DFT results

DFT-r2SCAN run on MoZr2Ge2 (P4/mbm), Hf-for-Zr substitution, 1 in every 12 substituted finished: lattice constant a = 6.823 Å, lattice constant c = 3.828 Å, mean distance from the doped site to its 6 nearest neighbours = 2.782 Å, change in volume per atom = -0.231 %
MS-B86bl run on W3V3N4 (P4mm), (110) face, d_slab = 8.2 Å finished: work function = 3.4 eV
DFT-r2SCAN run on MgZr2Rh (P4mm) finished: lattice constant a = 3.249 Å, lattice constant c = 7.444 Å, density = 6.544 g/cm³, mean distance to the nearest neighbour = 2.851 Å, shortest distance between two atoms = 2.751 Å
DFT-HSE06 run on MnHf6AsP (P-6) finished: density of states within about 0.4 eV of the Fermi level = 0.416 states/eV per atom, spin polarisation near the Fermi level = -2.40 %, largest spin moment on one atom = 2.930 μB
DFT-PBEsol run on V3Cr4 (R3m) finished: lowest optical phonon at the zone centre (negative if imaginary) = 225.2 cm⁻¹
r2SCAN+rVV10 run on SnZn5Ti2 (Pbam), Zr-for-Ti substitution, 1 in every 8 substituted finished: density of states within about 0.4 eV of the Fermi level = 0.388 states/eV per atom
r2SCAN+D3(BJ) run on 2H-MoSSe (P63mc), sheet, 3 layers finished: mean distance to the nearest neighbour = 2.446 Å, height between the outermost atoms = 15.92 Å, mean spacing of the layers = 6.354 Å
DFT-r2SCAN run on Rh2WMg (P4/mmm), (110) face, d_slab = 6.1 Å finished: work function = 4.4 eV
DFT (LDA) run on SnLa2O5 (Pbam), Bi-for-Sn substitution, 1 in every 4 substituted (remark: doubtful) finished: net spin moment of the cell = 0.003 μB, largest spin moment on one atom = 0.000 μB
r2SCAN+rVV10 run on MnIr2Al3 (P4/mmm), (101) surface, 11.2 Å film finished: net moment = 0.5 μB per atom
r2SCAN+D3(BJ) run on Mg8Ag2In (Imm2), (010) surface, 7.1 Å film finished: density of states within about 0.2 eV of the Fermi level = 0.317 states/eV per atom
DFT-HSE06 run on Ir9Ta2Zr (P4/mmm), neutral missing Ta atom, 24-atom supercell finished: density of states within about 0.4 eV of the Fermi level = 0.516 states/eV per atom
DFT-PBEsol run on Ni2PdFe2 (P4/mbm), (100) face, d_slab = 10.1 Å finished: surface energy = 2.2 J/m²
DFT (LDA) run on In2CuPSe2 (I-4m2), (100) face, d_slab = 10.3 Å finished: ionization potential = 4.8 eV
SevenNet-l3i5 (machine-learned potential) run on Pb4MgSe5 (C2/m) finished: bulk modulus = 47 GPa
MACE-MPA-0 (machine-learned potential) run on InSc8S4 (I4/m), neutral missing S atom, 26 atoms per supercell, pure elements as reference finished: defect formation energy = 3.9 eV